| Compound | Symmetry | Case | Functional | Remark | Formation energy E_f [eV] |
|---|---|---|---|---|---|
| romarchite (tin(II) oxide) | - | neutral missing O atom, 32-site supercell, μ_Sn at the Sn-rich limit | PET-OMAD-S (machine-learned potential) | doubtful: it includes the strain energy of another functional's geometry | 1.7 |
| Hf3P2 | Pnma, no. 62 | neutral missing Hf atom (site 1 of 3), 40-site supercell, μ_Hf at the Hf-rich limit | PBEsol | - | 3.1 |
| W2Mo2SSe7 | P3m1, no. 156 | neutral S-on-W antisite (next to 3 S and 3 Se), supercell size: 36 atoms, reference: pure elements | PBE | doubtful: it includes the strain energy of another functional's geometry | 4.9 |
| delta-Pd2Al3 | - | neutral B interstitial, 30-site supercell, μ_Al at the Al-rich limit | TPSS | doubtful: it includes the strain energy of another functional's geometry | 2.3 |
| CuGaSSe | Cc, no. 9 | neutral missing S atom, 32-atom supercell at +0.75% (001) epitaxial strain ({001} in tetragonal indexing), pure-element chemical potentials | WC | doubtful: it includes the strain energy of another functional's geometry | 2.8 |
| Y3Pd4 | R-3, no. 148 | neutral missing Pd atom (site 1 of 3), 28-site supercell, μ_Pd at the Pd-rich limit | r2SCAN | - | 1.6 |
| Ga3Al2P5 | Cm, no. 8 | neutral Ga-on-Al antisite (site 2 of 2), supercell size: 30 atoms, reference: pure elements | PBEsol+D3(BJ) | doubtful: it includes the strain energy of another functional's geometry | 0.3 |
| In3GaPAs3 | Pmm2, no. 25 | neutral P-on-In antisite (next to 4 As), supercell size: 32 atoms, reference: pure elements | PBE+D3(BJ) | doubtful: it includes the strain energy of another functional's geometry | 1.9 |
| 2H-tungsten(IV) sulfide | P6_3/mmc, no. 194 | neutral missing S atom, in-plane strain: +2.4% biaxial, plane: (0001), cell size: 24 atoms, μ_W at the W-rich limit | r2SCAN+D3(BJ) | - | 2.4 |
| Pt3PdGeSi3 | Pm | neutral Ge vacancy, 32-atom cell, from the pure elements | r2SCAN | doubtful: it includes the strain energy of another functional's geometry | 0.4 |
| Hf3ZrS5Se3 | Cm, no. 8 | neutral missing Se atom (site 1 of 3), supercell size: 24 atoms, reference: pure elements | SevenNet-l3i5+D3(BJ) (machine-learned potential) | - | 3.3 |
| MgCdZn2Te4 | P-4m2, no. 115 | neutral missing Te atom (next to 2 Mg and 2 Zn), supercell size: 32 atoms, reference: pure elements | PET-OMat-S (machine-learned potential) | - | 3.1 |
| Sn2Si4C5Ge | P3m1 | neutral H interstitial, 36-atom cell, from the pure elements | PET-MAD-S 1.6 (machine-learned potential) | - | 1.2 |
| SrPd2Ge2 | I4/mmm | neutral Pd vacancy, 25-atom cell, from the pure elements | LAK | doubtful: it includes the strain energy of another functional's geometry | 1.4 |
| InGaAl4N6 | Cm, no. 8 | neutral missing Al atom (site 4 of 4), supercell size: 36 atoms, reference: pure elements | MACE-MPA-0 (machine-learned potential) | - | 8.2 |
| TaWMo2S8 | Pmm2 | neutral Ta interstitial, 24-atom cell, from the pure elements | PBE+D3(BJ) | - | -0.2 |
| GaSe | - | neutral Se vacancy in a sheet, 36-atom cell, Se-rich | r2SCAN | doubtful: it includes the strain energy of another functional's geometry | 3.1 |
| Au2S (digold sulfide) | Pn-3m, no. 224 | neutral S self-interstitial, 24-site supercell, μ_Au at the Au-rich limit | PBEsol+D3 | doubtful: it includes the strain energy of another functional's geometry | 0.6 |
| Hf5Ga3 | P63/mcm | neutral Hf vacancy (15-fold site), 32-atom cell, Ga-rich | PBEsol | doubtful: it includes the strain energy of another functional's geometry | 3.3 |
| Sn3SiGe4 | P3m1, no. 156 | neutral missing Ge atom (site 2 of 4), supercell size: 32 atoms, reference: pure elements | PBE | - | 1.4 |
| HfTi3O8 | Pm | neutral O vacancy (site 5 of 8), 24-atom cell, from the pure elements | PBE | doubtful: it includes the strain energy of another functional's geometry | 5.7 |
| Si2CGe | R3m | neutral Si-on-Ge antisite (site 1 of 2), 32-atom cell, from the pure elements | rSCAN | doubtful: it includes the strain energy of another functional's geometry | -0.3 |
| calcite-type gallium orthoborate | R-3c, no. 167 | neutral missing B atom, supercell size: 40 atoms, reference: pure elements | r2SCAN | - | 11.1 |
| phenacite-type trigermanium tetranitride | - | neutral missing N atom (site 1 of 2), 28-site supercell, μ_Ge at the Ge-rich limit | PBEsol | - | 2.3 |